Calculations on Au_Si-Ga_Si in diamond cubic elemental silicon (charge -2, atom: Si with 3 Si at 2.32 to 2.36 Å and 1 Au at 2.36 Å, 2.4 Å from the defect) with HSE06 ΔSCF on r2SCAN geometries (remark: such values missed their lab check; one k-point can split like atoms by about 0.3 eV; the frozen core may make Si's shifts 10 to 20% too large) yield a core-level Si 2p binding-energy shift (relative to the perfect crystal) of -1.22 eV.
Calculations on a Si atom (bonded to 3 O at 1.63 to 1.64 Å and 1 Si at 2.41 Å; 1.4 Å from the defect's centre; 2.6 Å into the amorphous SiO2 from the interface at the Si face (0001) of 4H-SiC) at an O vacancy (charge 0; 2.7 Å into the amorphous SiO2 from the interface at the Si face (0001) of 4H-SiC) in a stack of SiO₂/4H-SiC (polar faces) with HSE06 ΔSCF (remark: atoms' shifts narrowly missed their lab check; one small model of the interface; the frozen core made Si's shifts 12% too large in test molecules) yield a core-level Si 2p binding-energy shift (relative to the same atom without the defect) of -0.65 eV.
With PBEsol ΔSCF on HSE06 geometries, we obtain for a Si atom (bonded to 1 Cl at 2.08 Å, 2 Ge at 2.34 Å and 1 Si at 2.46 Å; bonded to the added Cl; 0.8 Å into the Si0.75Ge0.25 from the Si0.75Ge0.25/SiO2 interface at the channel's lower face) at a Si dangling bond (backed by two Ge and one Si) with added Cl (charge 0; 0.1 Å into the Si0.75Ge0.25 from the Si0.75Ge0.25/SiO2 interface at the channel's lower face) in a stack of HfO2/SiO2 on Si0.75Ge0.25(001) strained to Si (remark: atoms' shifts narrowly missed their lab check; one small model of the interface; the alloy is an ordered stand-in; the frozen core made Si's shifts 12% too large in test molecules) a core-level Si 2p binding-energy shift (relative to the same atom without the defect) of 0.72 eV, an initial-state part of the Si 2p shift (relative to the same atom without the defect) of 0.73 eV and a final-state (screening) part of the Si 2p shift (relative to the same atom without the defect) of -0.01 eV.
Calculations on a Si atom (bonded to 4 O at 1.59 to 1.64 Å; 4.6 Å from the defect's centre; 5.4 Å into the amorphous SiO2 from the other interface) at interstitial H (charge +1; 4.8 Å into the amorphous SiO2 from the interface) in a stack of SiO₂/Si(001) under 1.5% biaxial compressive strain with PBEsol ΔSCF on HSE06 geometries (remark: atoms' shifts narrowly missed their lab check; one small model of the interface; the frozen core made Si's shifts 12% too large in test molecules) yield a core-level Si 2p binding-energy shift (relative to the same atom without the defect) of 0.64 eV, an initial-state part of the Si 2p shift (relative to the same atom without the defect) of 0.67 eV and a final-state (screening) part of the Si 2p shift (relative to the same atom without the defect) of -0.03 eV.
Calculations on a Si atom (bonded to 1 H at 1.46 Å and 3 O at 1.59 to 1.69 Å; bonded to the added H; 0.1 Å into the amorphous Al2O3 from the interface) at an O vacancy with added 2 H (charge +2; 0.4 Å into the amorphous Al2O3 from the interface) in a stack of amorphous Al₂O₃/amorphous SiO₂ heterostructure with PBEsol ΔSCF on HSE06 geometries (remark: atoms' shifts narrowly missed their lab check; one small model of the interface; includes a wider rearrangement of the stack; the frozen core made Si's shifts 12% too large in test molecules) yield a core-level Si 2p binding-energy shift (relative to the same atom without the defect) of 1.11 eV, an initial-state part of the Si 2p shift (relative to the same atom without the defect) of 1.19 eV and a final-state (screening) part of the Si 2p shift (relative to the same atom without the defect) of -0.08 eV.
Calculations on a Si atom (bonded to 3 O at 1.59 to 1.84 Å and 1 N at 1.67 Å; 2.8 Å from the defect's centre; 2.2 Å into the amorphous Si4O5N2 from the interface) at an O vacancy (charge +1; spin moment 1 μB; 4.7 Å into the amorphous Si4O5N2 from the interface) in a stack of Si₄O₅N₂/Si(001) with r2SCAN ΔSCF on HSE06 geometries (remark: atoms' shifts narrowly missed their lab check; one small model of the interface; the mean of any spin-split line; atoms move off their sites; a bond of the stack has broken; the frozen core made Si's shifts 12% too large in test molecules; includes this model's interface dipole) yield a core-level Si 2p binding-energy shift (relative to the mean line inside the Si without the defect) of 4.57 eV.
Calculations on a Si atom (bonded to 3 Si at 2.35 to 2.39 Å; 2.1 Å from the defect's centre; 0.7 Å into the Si0.5Ge0.5 from the interface) at a Si vacancy (charge -1; spin moment 1 μB; 2.1 Å into the Si0.5Ge0.5 from the interface) in a stack of Si₀.₅Ge₀.₅ biaxially strained to match the underlying Si(001) substrate with HSE06 ΔSCF (remark: atoms' shifts narrowly missed their lab check; one small model of the interface; the mean of any spin-split line; includes a move of the unpaired electrons, which photoemission may not show; the frozen core made Si's shifts 12% too large in test molecules) yield a core-level Si 2p binding-energy shift (relative to the same atom without the defect) of -0.83 eV.
Calculations on a Si atom (bonded to 1 H at 1.48 Å and 4 O at 1.67 to 1.76 Å; bonded to the added H; 4.7 Å into the amorphous SiO2 from the interface) at interstitial H (charge -1; 4.7 Å into the amorphous SiO2 from the interface) in a stack of monoclinic HfO2(001) on amorphous SiO2 with HSE06 ΔSCF (remark: atoms' shifts narrowly missed their lab check; one small model of the interface; the frozen core made Si's shifts 12% too large in test molecules) yield a core-level Si 2p binding-energy shift (relative to the same atom without the defect) of -2.24 eV.
Calculations on F_O-N_O in zircon (ZrSiO₄) (charge 0, atom: Si with 2 O at 1.61 Å, 1 N at 1.62 Å and 1 F at 1.71 Å, 1.6 Å from the defect) with HSE06 ΔSCF on r2SCAN geometries (remark: such values missed their lab check; the frozen core may make Si's shifts 10 to 20% too large) yield a core-level Si 2p binding-energy shift (relative to the perfect crystal) of -0.04 eV.
With PBEsol ΔSCF on HSE06 geometries, we obtain for a Si atom (bonded to 4 O at 1.56 to 1.69 Å; 2.9 Å from the defect's centre; 1.0 Å into the amorphous SiO2 from the interface) at an O vacancy with added Cl (charge +1; 0.1 Å into the amorphous SiO2 from the interface) in a stack of orthorhombic Hf0.5Zr0.5O2(100) on amorphous SiO2 (remark: atoms' shifts narrowly missed their lab check; one small model of the interface; the alloy is an ordered stand-in; the frozen core made Si's shifts 12% too large in test molecules) a core-level Si 2p binding-energy shift (relative to the same atom without the defect) of 0.49 eV, an initial-state part of the Si 2p shift (relative to the same atom without the defect) of 0.45 eV and a final-state (screening) part of the Si 2p shift (relative to the same atom without the defect) of 0.04 eV.
With r2SCAN ΔSCF on HSE06 geometries, we obtain for a Si atom (bonded to 1 O at 1.62 Å and 3 N at 1.73 to 1.79 Å; bonded to the added O; 3.1 Å into the amorphous Si3N4 from the interface) at interstitial O (charge 0; 2.9 Å into the amorphous Si3N4 from the interface) in a stack of SiO₂ on the Si₃N₄ substrate (remark: atoms' shifts narrowly missed their lab check; one small model of the interface; atoms move off their sites; the frozen core made Si's shifts 12% too large in test molecules) a core-level Si 2p binding-energy shift (relative to the mean line inside the amorphous Si3N4 without the defect) of 0.67 eV.
Calculations on a Si atom (bonded to 1 H at 1.51 Å, 1 O at 1.65 Å and 2 Si at 2.39 to 2.42 Å; bonded to the added H; 0.1 Å into the Si from the interface) at an O vacancy with added 2 H (charge 0; at the interface) in a stack of HfO₂/Si(001) with HSE06 ΔSCF (remark: atoms' shifts narrowly missed their lab check; one small model of the interface; the frozen core made Si's shifts 12% too large in test molecules) yield a core-level Si 2p binding-energy shift (relative to the mean line inside the Si without the defect) of 1.22 eV.
Calculations on a Si atom (bonded to 3 O at 1.64 to 1.66 Å and 1 Si at 2.51 Å; 1.3 Å from the defect's centre; 3.7 Å into the amorphous SiO2 from the interface) at an O vacancy (charge 0; 4.5 Å into the amorphous SiO2 from the interface) in a stack of SiO₂ on (001)-oriented Si₀.₅Ge₀.₅ strained to match the silicon lattice with r2SCAN ΔSCF on HSE06 geometries (remark: atoms' shifts narrowly missed their lab check; one small model of the interface; the alloy is an ordered stand-in; a final state kept from drawing electrons into an empty level; the frozen core made Si's shifts 12% too large in test molecules) yield a core-level Si 2p binding-energy shift (relative to the same atom without the defect) of -0.59 eV.
With HSE06 ΔSCF, we obtain for a Si atom (bonded to 3 O at 1.62 to 1.65 Å and 1 Si at 2.56 Å; 1.3 Å from the defect's centre; 1.7 Å into the amorphous SiO2 from the interface) at an O vacancy (charge 0; 2.2 Å into the amorphous SiO2 from the interface) in a stack of SiO₂ on (001)-oriented Si₀.₇₅Ge₀.₂₅ strained to match the silicon lattice (remark: atoms' shifts narrowly missed their lab check; one small model of the interface; the alloy is an ordered stand-in; the frozen core made Si's shifts 12% too large in test molecules; includes this model's interface dipole) a core-level Si 2p binding-energy shift (relative to the mean line inside the Si0.75Ge0.25 without the defect) of 3.20 eV.
With HSE06 ΔSCF, we obtain for a Si atom (bonded to 3 O at 1.61 to 1.66 Å and 1 Ga at 2.52 Å; 2.1 Å from the defect's centre; 1.1 Å into the amorphous SiO2 from the interface) at an N vacancy (charge -1; 0.6 Å into the GaN from the interface) in a stack of SiO₂/GaN(11̄00) interface (remark: atoms' shifts narrowly missed their lab check; one small model of the interface; the frozen core made Si's shifts 12% too large in test molecules) a core-level Si 2p binding-energy shift (relative to the mean line inside the amorphous SiO2 without the defect) of -2.45 eV.
Calculations on a Si atom (bonded to 3 Si at 2.36 to 2.43 Å; 2.1 Å from the defect's centre; 7.5 Å into the Si from the other interface) at a Si vacancy (charge -2; 7.5 Å into the Si from the interface) in a stack of pseudomorphic Si0.75Ge0.25 on Si(001) with HSE06 ΔSCF (remark: atoms' shifts narrowly missed their lab check; one small model of the interface; the frozen core made Si's shifts 12% too large in test molecules; includes this model's interface dipole) yield a core-level Si 2p binding-energy shift (relative to the mean line inside the Si0.75Ge0.25 without the defect) of -0.94 eV.